At the B2GP-PLYP-D3(BJ)//ωB97X-D3(BJ) level, dissociative electron ionization of gaseous InO₂ to a weakly bound InO⁺ complex plus O and 2e⁻ (remark: not checked against measurements) shows a thermochemical onset at 0 K of 11.18 eV.

According to PBE0-D3(BJ)//ωB97X-D3(BJ), the gas-phase dissociative electron attachment e⁻ + SiMe3 → SiMe2 + CH3⁻ (remark: not checked against measurements) has a thermochemical onset at 0 K of 2.91 eV.

At the PBE0-D3(BJ)//ωB97X-D3(BJ) level, the gas-phase dissociative ionization e⁻ + Bi(OMe)3 → Bi(OMe)2 + OCH3⁺ (rearranged) + 2 e⁻ (remark: not checked against measurements) shows a thermochemical onset at 0 K of 9.98 eV.

At the CCSD(T)//ωB97X-D3(BJ) level, the I⁺ + S + 2e⁻ channel in the electron ionization of gas-phase SI (remark: not checked against measurements) shows a thermochemical onset at 0 K of 12.35 eV.

At the ωB97M-V//ωB97X-D3(BJ) level, the gas-phase dissociative electron attachment e⁻ + TaMeCl3 → TaMeCl2 + Cl⁻ (remark: not checked against measurements; a ground state's spin is unsure) shows a thermochemical onset at 0 K of 1.06 eV.

At the ωB97M-V//ωB97X-D3(BJ) level, the gas-phase EI fragmentation pathway WOCl₃ + e⁻ → WOCl₂ + Cl⁺ + 2e⁻ (remark: not checked against measurements; a ground state's spin is unsure) shows a thermochemical onset at 0 K of 16.73 eV.

At the CCSD(T)//ωB97X-D3(BJ) level, the gas-phase dissociative electron attachment e⁻ + HC3N → NCC⁻ + CH (parent molecule: cyanoacetylene) (remark: not checked against measurements) shows a thermochemical onset at 0 K of 6.43 eV.

At the B2GP-PLYP-D3(BJ)//ωB97X-D3(BJ) level, the reaction RhBr(CO)(g) + e⁻ → Rh(CO)⁺(g) + Br⁻(g) + e⁻ (remark: not checked against measurements) shows a thermochemical onset at 0 K of 7.39 eV.

According to ωB97M-V//ωB97X-D3(BJ), the gas-phase dissociative electron attachment e⁻ + RuCpEt(CO)2 → RuCp(CO)2 + C2H5⁻ (remark: not checked against measurements) has a thermochemical onset at 0 K of 2.45 eV.

According to r2SCAN-D4//ωB97X-D3(BJ), the gas-phase EI fragmentation pathway CrI₃ + e⁻ → CrI₂ + I⁺ + 2e⁻ (remark: not checked against measurements; includes a large, rough spin-orbit shift) has a thermochemical onset at 0 K of 12.29 eV.

According to r2SCAN-D4//ωB97X-D3(BJ), the reaction MoO₂Cl₂(OH₂)(g) + e⁻ → MoOCl₂(OH₂)(g) + O⁻(g) (remark: not checked against measurements) has a thermochemical onset at 0 K of 4.49 eV.

According to ωB97M-V//ωB97X-D3(BJ), the gas-phase ion-pair formation e⁻ + ScCl2I → ScClI⁺ + Cl⁻ + e⁻ (remark: not checked against measurements) has a thermochemical onset at 0 K of 8.59 eV.